Calculated properties

| formula | space group | method | result |
|---|---|---|---|
| ordered BSi₁.₅Ge₀.₅P | C2, No. 5 | WC | enthalpy of formation -0.13 eV/atom |
| Mg₂PbSnSe₄ | P2/m, No. 10 | PBEsol | bulk modulus K 59 GPa |